Simulation summary

orthorhombic TlCdHfF7 (thallium cadmium hafnium fluoride) (Cmcm) by DD-RSH-CAM with spin-orbit coupling → calculated band gap Eg 8.2 eV